{"formula": "LuScO4", "sg": "Cm, monoclinic", "case": "at the lattice parameters of LuYO4", "xc": "TM", "theoretical band gap [eV]": 3.39}
{"formula": "Li3InAl2S6", "sg": "I-4", "xc": "MVS", "theoretical band gap [eV]": 4.28}
{"formula": "NiAs-type IrSn", "case": "+1.5% biaxial strain parallel to (11-20)", "xc": "r2SCAN+SOC", "theoretical band gap [eV]": 0.00}
{"formula": "In3Ga4P6As", "sg": "R3m, rhombohedral", "xc": "DFT (LDA)", "theoretical band gap [eV]": 0.44}
{"formula": "NiAs-type NiTe", "sg": "P63/mmc", "xc": "DFT (r2SCAN)", "theoretical band gap [eV]": 0.00}
{"formula": "Ti3NbC2N2", "sg": "P4mm, tetragonal", "xc": "HISS", "theoretical band gap [eV]": 0.00}
{"formula": "In3AuSb4", "sg": "I-42m, tetragonal", "case": "at the lattice parameters of In3GaSb4", "xc": "hybrid DFT (HSE06)", "theoretical band gap [eV]": 0.00}
{"formula": "CaAuZn2Si", "sg": "I4mm, tetragonal", "case": "-2.4% strain applied along the [100] axis", "xc": "hybrid DFT (HSE06)", "theoretical band gap [eV]": 0.00}
{"formula": "Rb2FCl", "sg": "R-3m, rhombohedral", "xc": "DFT (r2SCAN)", "theoretical band gap [eV]": 5.50}
{"formula": "YLuAl2O6", "sg": "R-3, rhombohedral", "case": "at the lattice parameters of YScAl2O6", "xc": "hybrid DFT (HSE06)", "theoretical band gap [eV]": 6.49}
{"formula": "Ta4Cr3", "sg": "P6/mmm, hexagonal", "case": "+2.4% strain applied along the [0001] axis", "xc": "DFT (LDA)", "theoretical band gap [eV]": 0.00}
{"formula": "Cs6OSe2", "sg": "P-3m1, trigonal", "case": "at the lattice parameters of Cs6OPo2", "xc": "hybrid DFT (HSE06)", "theoretical band gap [eV]": 2.27}
{"formula": "K3In2GaO6", "sg": "C2/m", "xc": "DFT (r2SCAN)", "theoretical band gap [eV]": 3.04}
{"formula": "CaWO4", "sg": "I4_1/a, tetragonal", "case": "[001] axis strained by +3%, remaining dimensions unchanged", "xc": "DD-RSH-CAM", "theoretical band gap [eV]": 7.58}
{"formula": "Ir5Ag", "sg": "P4/mmm, tetragonal", "xc": "DFT (LDA)", "theoretical band gap [eV]": 0.00}
{"formula": "two-layer pseudowollastonite (CaSiO3)", "sg": "C2/c, monoclinic", "xc": "evGW0@r2SCAN", "theoretical band gap [eV]": 7.60}
{"formula": "Rb2LiIrO6", "sg": "Fm-3m, cubic", "xc": "evGW0@PBEsol", "theoretical band gap [eV]": 1.52}
{"formula": "MgCd2Hg2Se5", "sg": "I-4m2", "case": "-2.4% uniaxial strain along [110]", "xc": "HISS", "theoretical band gap [eV]": 1.25}
{"formula": "GaAl3P2As2", "sg": "Pmm2, orthorhombic", "case": "at 4.5 GPa", "xc": "hybrid DFT (HSE06)", "theoretical band gap [eV]": 2.02}
{"formula": "La2Pd2PSbO2", "sg": "P4mm, tetragonal", "case": "at the lattice parameters of La2Pd2PAsO2", "xc": "DFT (r2SCAN)", "theoretical band gap [eV]": 0.00}
{"formula": "rock-salt ZnO", "sg": "Fm-3m, cubic", "case": "+0.75% biaxial strain parallel to (110)", "xc": "DD-RSH-CAM", "theoretical band gap [eV]": 3.61, "measured": "unstrained ZnO (P63mc): band gap 3.4 eV (0 K)"}
{"formula": "Ge3Si", "sg": "P-3m1, trigonal", "xc": "TPSS", "theoretical band gap [eV]": 0.17}
{"formula": "Fe7Ga", "sg": "Fm-3m, cubic", "xc": "r2SCAN+rVV10", "theoretical band gap [eV]": 0.00}
{"formula": "MgZnSe2", "sg": "P-4m2, tetragonal", "case": "at 3 GPa", "xc": "LC-ωPBE", "theoretical band gap [eV]": 7.75}